First-principles data

- NbW intermetallic [No. 221]: PBEsol (remark: doubtful: it includes the strain energy of another functional's geometry) ΔH_mix from the Im3̄m end members Nb and W -45.83 meV atom⁻¹